Simulation summary

pristine amorphous HfO2, reaction Hf(MeCp)2Me(OMe) → Hf(MeCp)2(OMe)* + Me* (Hf(MeCp)2Me(OMe) = methoxo(methyl)bis(methylcyclopentadienyl)hafnium), slab cell with a surface area of 1.19 nm²
functional: rev-vdW-DF2//r2SCAN+rVV10
remark: not checked against measurements; one patch of a glass that a learned potential made
energy of the adsorbed products relative to the separated reactants: -2.38 eV